Within r²SCAN, Hf$_{2}$Pt$_{3}$Zn$_{2}$ [C2/m] is found to have a mean Bader charge (Hf) of 1.89 e, a mean Bader charge (Pt) of -1.39 e and a mean Bader charge (Zn) of 0.19 e.

Within r²SCAN, WMn$_{3}$Pd$_{12}$ [P4/mmm] is found to have a calculated band gap with spin-orbit coupling of 0.00 eV.

YTiNbO$_{6}$ [P-31c] was studied in r²SCAN, where its electron density of states mass equals 11 m_e, its effective density of conduction states at 300 K equals 8.8e+20 per cm³, its distance to the next conduction band equals 0.00 eV, its hole mass equals 2.8 m_e, its hole density of states mass equals 8.4 m_e and its effective density of valence states at 300 K equals 6.1e+20 per cm³.

LaSiP$_{3}$ [Pna2$_{1}$] was studied in r2SCAN + spin-orbit coupling, where its r2SCAN gap with the coupling equals 0.70 eV.

Within r2SCAN+U+rVV10 shifted to the HSE06 gap, Ba$_{2}$FeCl$_{6}$ [P2$_{1}$/c] is found to have a refractive index at 589 nm (at 11° from a) of 1.81, a refractive index at 589 nm (along b) of 1.83 and a refractive index at 589 nm (at 45° from c) of 1.84.

BaAuIn2Ge [I4mm] was studied in r²SCAN, where its energy of formation equals -0.60 eV per atom.

NaCoScCl6 [P-31c] was studied in r2SCAN+U, where its mean electron mass equals 49.00 electron masses.

Within r2SCAN+rVV10, C$_{3}$H$_{11}$NO$_{7}$P$_{2}$Zn [P-1] is found to have an energy above hull of 112 meV/atom, a cohesive energy of 4.30 eV/atom and a density of 2.24 g/cm³.

Ba2FeO4 [Pnma] was studied in r2SCAN+U, where its field gradient Vzz (Fe) equals 3.13 ×10²¹ V/m² and its field gradient's asymmetry (Fe) equals 0.22.

CsH$_{3}$As$_{4}$O$_{12}$ [P1] was studied in r2SCAN shifted to the HSE06 gap, where its refractive index at 589 nm (at 35° from a) equals 1.67, its refractive index at 589 nm (at 18° from c) equals 1.69 and its refractive index at 589 nm (at 40° from b) equals 1.71.

Within r²SCAN, ScHf7Zr2 [Cmmm] is found to have a reflectance (450 nm) of 51 %, a reflectance (550 nm) of 55 %, a reflectance (633 nm) of 55 % and a reflectance (650 nm) of 56 %.

Within r2SCAN+rVV10, Nb2Po4OCl10 [P-1] is found to have an electrons per atom (filled shells, Nb 4d) of 2.9, a band centre from the valence band top (filled shells, Nb 4d) of -4.31 eV, an electrons per atom (filled shells, Po 6p) of 3.5, a band centre from the valence band top (filled shells, Po 6p) of -1.98 eV, an electrons per atom (filled shells, O 2p) of 4.7 and a band centre from the valence band top (filled shells, O 2p) of -4.68 eV.

Co$_{3}$Te$_{4}$ [Fd-3m] was studied in r²SCAN, where its calculated band gap equals 0.00 eV.

Y6GaS5 [C2/m] was studied in r²SCAN, where its elastic constant (C11) equals 157 GPa, its elastic constant (C12) equals 43.7 GPa, its elastic constant (C13) equals 60.0 GPa, its elastic constant (C22) equals 158 GPa, its elastic constant (C23) equals 60.5 GPa and its elastic constant (C33) equals 140 GPa.

C$_{12}$H$_{8}$I$_{4}$N$_{2}$O$_{2}$Ru [P-1] was studied in r2SCAN+rVV10, where its energy of formation equals -0.18 eV per atom.

YPuO5 [C2/c] was studied in r²SCAN, where its net moment equals 0.00 μB per atom.